Calculated properties

Task: estimate the HSE06 ΔSCF on r²SCAN+rVV10 geometries result for a surface Si atom (bonded to H and 2 Si, and to Co of the adsorbate; 0.3 Å above the adsorbate-free surface's top heavy atom) beside the adsorbed product of the step Si-H* + CoCp2 → Si-Co(C5H5)* + CpH on H-terminated Si(100)-(2×1) (one H per dimer atom) (adsorbate coverage of 0.85 per nm²) (remark: its lab check passed, but had no case like this; the product may have lower forms).
Answer: Si 2p3/2 core-level binding energy (CLBE, from the surface's pre-adsorption vacuum level, aligned to one measured peak) 104.17 eV and Si 2p3/2 core-level shift with respect to the substrate line 0.26 eV